First-principles data

non-crystalline Ga-Zn oxide of metal composition Ga:Zn = 2:1, Ga atom (bonded to 5 O; to 4 O without the defect; 3.38 Å from the defect) at an O vacancy (charge +2; the missing O was bonded to 2 Ga and 1 Zn; nearest metals Ga at 1.9 Å, Ga at 2.2 Å, Zn at 2.5 Å, Ga at 3.4 Å and Ga at 3.5 Å)
functional: HSE06 on r2SCAN geometries
remark: such values missed their lab check; a learned potential made the glass
C_Q(⁷¹Ga): 23.9 MHz

gas-phase protolysis Pt(CH3)2(cod) + H2O2 → Pt(CH3)(OOH)(cod) + CH4, cod: 1,5-cyclooctadiene
functional: transition-state theory with Eckart tunneling on r2SCAN-D4//ωB97X-D3(BJ)
remark: the same calculation in ωB97M-V missed its lab check on rates
log10 of the high-pressure-limit rate constant (cm³ molecule⁻¹ s⁻¹) at 100 °C: -26.6
log10 of the high-pressure-limit rate constant (cm³ molecule⁻¹ s⁻¹) at 200 °C: -24.2
log10 of the high-pressure-limit rate constant (cm³ molecule⁻¹ s⁻¹) at 300 °C: -22.5
log10 of the high-pressure-limit rate constant (cm³ molecule⁻¹ s⁻¹) at 400 °C: -21.3

Al2O3 on InGa3Zn2O8 (both amorphous), In atom (bonded to 6 O at 2.05 to 2.49 Å; 2.5 Å from the defect's centre; 1.5 Å into the amorphous InGa3Zn2O8 from the interface) at an O vacancy with added 2 H (charge +2; 0.1 Å into the amorphous Al2O3 from the interface) in a stack
functional: HSE06 ΔSCF
remark: atoms' shifts narrowly missed their lab check; one small model of the interface; includes a wider rearrangement of the stack
ΔE_B(In 3d) referenced to the average line position inside the a-InGa3Zn2O8 layer without the defect: 0.65 eV

TS2 of aqueous Si-N scission by HF2⁻ (silicon nitride modeled as the cluster SiF3-N(SiH3)2), 1 further explicit water, etchant at 1 mol/L, associative path; at this point: Si-O forms and 2 H transfers
functional: ωB97M-V/SMD//B3LYP-D4
Si–N(leaving group) Wiberg bond index: 0.64
IAO partial charge of the central Si: 1.99 e
partial charge on the leaving nitrogen from intrinsic atomic orbital analysis: -1.29 e
Wiberg bond index (WBI) for the incipient Si–O bond: 0.07

ZrO2 in the tetragonal P42/nmc structure with 1.56% N and 1.56% H on the anion sublattice, Zr32O62NH periodic cell, no epitaxial constraint, relaxed lattice
functional: DFT-LDA
remark: not checked against measurements
calculated E_gap (counting any defect levels): 3.46 eV

GeS2 glass, one CO2 molecule, guest at the saddle point, in the migration bottleneck of one glass model, centred 1.87 Å from the nearest atom before gas insertion, tightest contact O to S 2.87 Å
functional: r2SCAN+rVV10
remark: a learned potential made the glass
harmonic wavenumber ν̃ of the 7th highest guest mode in a rigid glass matrix: 150 cm⁻¹
harmonic wavenumber ν̃ of the 8th highest guest mode in a rigid glass matrix: 140 cm⁻¹

reactant complex of the gas-phase abstraction Rh(acac)(cod) + CH3 → Rh(CH3C(O)CHC(CH2)O)(cod) + CH4, doublet; acac: acetylacetonate, cod: 1,5-cyclooctadiene
functional: PBE0-D3(BJ)//ωB97X-D3(BJ)
remark: not checked against measurements
enthalpy at 298 K with respect to the infinitely separated reactants: -51.5 kJ/mol

wurtzite gallium nitride, manganese–nitrogen defect pair (Mn_Ga–N_i), charge 0, spin 5/2, about C1 symmetry, nucleus: Mn with 5 N at 1.89 to 2.07 Å, part of the defect and with the most spin
functional: HSE06 hybrid DFT
remark: not checked against measurements; a state with opposed spins is lower; not HSE06's ground state; the sign means little, as η is near 1
⁵⁵Mn quadrupole coupling constant C_Q: -27.3 MHz
asymmetry parameter η: 0.99